First-principles data

Compound	Case	Method	Remark	¹¹⁵In quadrupolar coupling constant C_Q [MHz]
reduced-density amorphous InGaZnO₄ (ρ = 5.24 g cm⁻³)	In atom (bonded to 5 O at 2.05 to 2.33 Å), non-defective cell, melt-quench realization 3	r2SCAN with semicore states	such values missed their lab check, which had only other elements; a learned potential made the glass; the sign means little, as η is near 1	206